Crystal, Symmetry, Case, Functional, Remark, Result
Y2Ir3GaSi4, P-4m2, "neutral Ga-on-Ir antisite (5-fold site), 30-atom cell", mBEEF, "doubtful: the average over energy may be far from the value at the Fermi level itself, and can even change the other way", DOS within ~0.4 eV of EF 0.390 states/eV per atom
W3Mo3RuIr, R3, "Pt substituting for Ir, 1 in 4", r²SCAN-L, doubtful: it includes the strain energy of another functional's geometry, energy of substitution 0.22 eV